Calculated properties

According to HSE12s, NbW2Al [I41/amd] has a DOS within ~0.4 eV of E$_F$ of 0.639 states/eV per atom.

According to DFT (PBEsol), W$_3$VMn$_8$ [#156] has a DOS within ~0.4 eV of E$_F$ of 1.342 states/eV per atom.

According to mBEEF, Ge2CdBr6 [P-31m] (remark: doubtful: it includes the strain energy of another functional's geometry) has a ΔE$_f$ of -0.76 eV per atom.

According to DFT (r2SCAN), MoRuCo [#38] (-1% biaxial strain in the (001) plane) has a volume per atom of 12.9 Å³ per atom.